{"compound": "LiNbO3-type LiO₃Ta", "lab value": "band gap = 4.6 eV", "method": "HSE06@PBE", "calculated band gap [eV]": 5.66}
{"compound": "TaNbS2F4", "space_group": "P4/mmm", "system": "2 + 2 superlattice", "method": "DFT-PBEsol", "calculated band gap [eV]": 0.00}
{"compound": "ordered Hf₀.₅Zr₀.₅SSe", "space_group": "P3m1, No. 156", "system": "superlattice period 1 + 1", "method": "GW (G₀W₀@PBE)", "calculated band gap [eV]": 1.09}
{"compound": "chalcopyrite AgGaSe₂", "lab value": "band gap = 1.85 eV (chalcopyrite)", "method": "PW91", "calculated band gap [eV]": 0.35}
{"compound": "S₃SnTeZr", "space_group": "P1, No. 1", "system": "superlattice period 1 + 1", "method": "GW (G₀W₀@PBE)", "calculated band gap [eV]": 1.78}
{"compound": "GeSiW", "space_group": "I4mm, No. 107", "method": "DFT-r2SCAN", "calculated band gap [eV]": 0.00}
{"compound": "rock-salt CdSe", "lab value": "CdSe (hexagonal, P63mc): band gap = 1.75 eV (293 K)", "method": "WC", "calculated band gap [eV]": 0.00}
{"compound": "InGaSeTe", "system": "sheet, two layers, turned 180°, Se over In", "method": "PBE0@PBE", "calculated band gap [eV]": 1.45}
{"compound": "ordered AlSb₀.₅As₀.₅", "space_group": "P4̄m2, No. 115", "system": "superlattice period 3 + 3", "method": "DFT-PBE", "calculated band gap [eV]": 0.91}
{"compound": "Cd2ZnSe2Te", "space_group": "Imm2", "method": "DFT-PBEsol", "calculated band gap [eV]": 0.34}
{"compound": "cubic O₃SrTi", "space_group": "Pm3̄m, No. 221", "lab value": "band gap = 3.25 eV (perovskite, indirect)", "method": "GW (G₀W₀@PBE)", "calculated band gap [eV]": 3.25}
{"compound": "NbSe₂", "system": "2D slab, two monolayers stacked with a 180° twist, selenium over hollow sites", "method": "rev-vdW-DF2", "calculated band gap [eV]": 0.00}
{"compound": "ordered In₀.₅Ga₀.₅S", "system": "2D slab", "method": "HSE06+D3(BJ)", "calculated band gap [eV]": 2.86}
{"compound": "Sn2Pb2S2SeTe", "space_group": "Pm", "system": "4 + 4 superlattice", "method": "DFT (LDA)", "remark": "doubtful: the cells may differ in a second way, such as a distortion that only some of them made, so their differences needn't come from the stated change", "calculated band gap [eV]": 0.00}
{"compound": "As₂Ta", "space_group": "C2/m, No. 12", "method": "DFT-PBE", "calculated band gap [eV]": 0.00}
{"compound": "AsBaBr", "space_group": "Cc, No. 9", "method": "DFT-r2SCAN", "calculated band gap [eV]": 0.16}